First-principles data

- sinoite (disilicon dinitride oxide), Ta interstitial defect: DD-RSH-CAM (remark: a lower state may be missing; a charge may not be stable; the carriers may be the host's own; this method missed its lab check) lowest thermodynamically stable charge state -5 e
- aluminum nitride, Ag interstitial defect: DD-RSH-CAM (remark: a lower state may be missing; this method missed its lab check) lowest thermodynamically stable charge state -1 e
- 2H-MoTe2 (P63/mmc), P on Mo's site: DD-RSH-CAM (remark: a charge may not be stable; this method missed its lab check) lowest thermodynamically stable charge state -2 e
- cadmoselite (cadmium selenide), Ni interstitial defect: HSE06 (remark: a lower state may be missing; a further charge may be stable; this method missed its lab check) lowest thermodynamically stable charge state 0.00 e
- gallium phosphide, Cr-on-Ga substitution: HSE06 (remark: a charge may not be stable; this method missed its lab check) lowest thermodynamically stable charge state -2 e
- ZnInGaO4 (R3m), interstitial Ti: r²SCAN with HSE06 band edges (remark: a lower state may be missing; a further charge may be stable) lowest thermodynamically stable charge state 2 e
- indium antimonide, Ta-on-In substitution: r²SCAN+rVV10 with HSE06 band edges (remark: this method missed its lab check) lowest thermodynamically stable charge state 0.00 e
- zinc-blende GaSb (F-43m), H on Sb's site: r²SCAN+rVV10 with HSE06 band edges (remark: a further charge may be stable) lowest thermodynamically stable charge state -2 e
- ferroelectric orthorhombic hafnium oxide, As interstitial defect: HSE06 (remark: a lower state may be missing; the guest may have taken a host atom's site; this method missed its lab check) lowest thermodynamically stable charge state -3 e
- cubic aluminum phosphide, Cr interstitial defect: r²SCAN with HSE06 band edges (remark: a lower state may be missing; a further charge may be stable) lowest thermodynamically stable charge state 0.00 e
- monoclinic gallium oxide, Re-on-Ga substitution, Wyckoff position 4i, 6-fold coordinated by O, average bond length 2.00 Å: HSE06 (remark: a further charge may be stable) lowest thermodynamically stable charge state 0.00 e
- c-boron nitride, Ta interstitial defect: DD-RSH-CAM (remark: a lower state may be missing; a further charge may be stable; this method missed its lab check) lowest thermodynamically stable charge state -1 e
- α-tin monoxide, Ru interstitial defect: r²SCAN+rVV10 with HSE06 band edges (remark: a lower state may be missing; a further charge may be stable; this method missed its lab check) lowest thermodynamically stable charge state 0.00 e
- ZrO2 (P42/nmc), Hf on Zr's site: r²SCAN with HSE06 band edges lowest thermodynamically stable charge state 0.00 e
- ScAl7N8 (Cm), Cr on Sc's site, an ordered alloy: r²SCAN with HSE06 band edges (remark: a charge may not be stable; this method missed its lab check) lowest thermodynamically stable charge state -2 e
- germanium, Co at a substitutional site: HSE06 (remark: a charge may not be stable; a further charge may be stable; this method missed its lab check) lowest thermodynamically stable charge state -2 e
- CuAu-I GaAlAs2, Ru interstitial defect, chemically ordered alloy: r²SCAN with HSE06 band edges (remark: a lower state may be missing; a charge may not be stable) lowest thermodynamically stable charge state -2 e
- cubic As1 In4 P3 (P-43m, no. 215), O-on-P substitution, chemically ordered alloy: r²SCAN+rVV10 with HSE06 band edges (remark: a charge may not be stable; this method missed its lab check) lowest thermodynamically stable charge state -1 e
- alpha-Al2O3 (R-3c), Br on O's site: DD-RSH-CAM (remark: a further charge may be stable; a lower state may be missing; this method missed its lab check) lowest thermodynamically stable charge state -1 e
- 2H-molybdenum disulfide, In-on-Mo substitution: DD-RSH-CAM (remark: this method missed its lab check) lowest thermodynamically stable charge state -2 e
- orthorhombic HZO (Cmmm, no. 65), Y-on-Hf substitution: DD-RSH-CAM (remark: a lower state may be missing; a further charge may be stable; this method missed its lab check) lowest thermodynamically stable charge state -1 e
- beta-silicon nitride, In-on-Si substitution: r²SCAN with HSE06 band edges (remark: the carriers may be the host's own; a charge may not be stable; a further charge may be stable; this method missed its lab check) lowest thermodynamically stable charge state -3 e
- zinc-blende BP (F-43m), interstitial Ta: r²SCAN with HSE06 band edges (remark: a lower state may be missing) lowest thermodynamically stable charge state -1 e
- 2H-WS2 (P63/mmc), Gd on W's site: HSE06 (remark: a charge may not be stable; not checked against measurements) lowest thermodynamically stable charge state -3 e